Simulation summary

[r²SCAN+rVV10] CaFe2O4-type strontium yttrate: density = 5.40 g/cm3, E_hull (compound itself excluded from the hull) = -20 meV/atom, crystal binding energy relative to isolated atoms = 6.82 eV per atom; vs experimental value: density = 5.28 g/cm³ (ceramic, 298 K, bulk density of sintered sample, 98.8% dense)
[DFT-r2SCAN] HfTa3Ga2 in P4/mmm: ΔH_f = -0.27 eV per atom
[DD-r²SCANH with spin-orbit coupling] monoclinic CsAg₂BiS₃ in No. 14: DD-r2SCANH minimum direct gap minus fundamental gap = 0.10 eV
[DFT-r2SCAN] MnP-type palladium monogermanide in No. 62: ΔH_f = -0.42 eV per atom
[r²SCAN+rVV10] PtC4O2N2H10Cl2 in P-1: ΔH_f = -0.49 eV per atom
[DFT-HSE06] orthorhombic TaNbO₅ in No. 62: calculated lowest direct bandgap = 3.99 eV, calculated energy gap including spin-orbit interaction = 3.97 eV, density = 4.73 g/cm3, E_hull (compound itself excluded from the hull) = 60 meV/atom
[r²SCAN+rVV10] orthorhombic Sc₃OsC₄ in No. 71: density = 6.76 g/cm3, E_hull (compound itself excluded from the hull) = -5 meV/atom, crystal binding energy relative to isolated atoms = 7.08 eV per atom, total density of states (TDOS) at E_F = 0.29 per eV per atom
[DFT-r2SCAN] rhombohedral Sc₈Al₇CrF₄₈ in No. 148: ΔH_f = -4.02 eV per atom